## Ba2ZnWO6 (Fm-3m), +3.6% biaxial strain in the (110) plane, other dimensions held
DD-RSH-CAM results
theoretical electronic band gap: 5.48 eV

## H2AlBr5 (P1, #1)
r2SCAN+rVV10 results
theoretical direct band gap: 4.829 eV